Simulation summary

In experiments on MnO (manganosite, Fm-3m), the band gap is 3.6 eV. Calculations on manganosite (manganous oxide) (double counting: following, kelvin: 600) with PBEsol+DMFT at 600 K, paramagnetic yield a gap in the paramagnetic DMFT spectral function of 3.0 eV, a maximum persistent local magnetic moment along one axis in the paramagnetic state (DMFT) of 4.8 μB and a largest equal-time local moment ⟨m_z²⟩^(1/2) from dynamical mean-field theory (DMFT) of 4.85 μB.